r²SCAN gives a neutral oxygen vacancy defect (v_O) in rhombohedral SrHfO3 (R-3c) (30 atoms per supercell) a largest displacement magnitude among host-lattice atoms of 0.223 Å. LDA predicts that a tetragonal Fe2NiGa(100) slab (I4/mmm) (thickness t = 6.9 Å) (remark: doubtful: it includes the strain energy of another functional's geometry) has a γ_surf of 2.77 J/m^2. GGA-PBEsol gives PdNiIn4 (Fmmm) a density of states within about 0.4 eV of the Fermi energy of 0.453 states/eV per atom. r²SCAN+D4 gives a phosphorus-for-selenium substitution (P_Se) in hexagonal KCuSe (P63/mmc) (site fraction 1/8) an energy of substitution of 1.32 eV. HSE gives a neutral P-on-Ga antisite (site 2 of 5) in InGa5P5As (Cm) (36-atom cell, from the pure elements) (remark: doubtful: it includes the strain energy of another functional's geometry) a defect formation enthalpy ΔHf of 2.73 eV. TPSSh gives cubic Ba4Sr4Si3Ge (P-43m) a calculated VBM–CBM gap of 0.48 eV. HSE gives the (11-20) surface of LiTbSe2 (R-3m) (4.0 Å film) a calculated VBM–CBM gap of 3.54 eV. r²SCAN predicts that a chlorine-for-selenium substitution (Cl_Se) (next to 2 Mo and 1 Sn) in a sheet of SnMoSe4 (site fraction 1/24) (remark: doubtful) has a work function φ of 5.57 eV.